## near-interface Si dangling bond backed by three Si, HfO2 on Si(001), 0.6 Å into the Si from interface 1, the upper (001) face of Si against HfO2, total charge -1, reaction: Si-H + H in a bond of the channel → bare Si + H2
HISS + transition-state theory with a kT/h prefactor results
remark: one path at one site in one model; the products have a lower arrangement; the same calculation in HSE06 missed its lab check
log10(k_rev/s⁻¹) with zero-point energy correction at 125 °C: 3.3
log10(k_rev/s⁻¹) with zero-point energy correction at 400 °C: 7.5

## a-InGaZnO4 (cooling rate 3 K/ps), O atom (bonded to 3 Ga; 2.99 Å from the defect) at an O vacancy with one H 2.2 Å away (charge -1; as H on metal; the missing O was bonded to 1 In, 1 Ga and 2 Zn; the metals nearest to the vacant site are Ga at 1.7 Å, Zn at 1.8 Å, Zn at 2.3 Å, In at 2.4 Å and Zn at 2.9 Å)
r2SCAN results
remark: such values missed their lab check; a learned potential made the glass; metals trap two of the electrons, and in HSE06 such forms are almost never as stable as charge +1
C_Q(¹⁷O): 4.73 MHz
quadrupolar asymmetry parameter ηQ: 0.69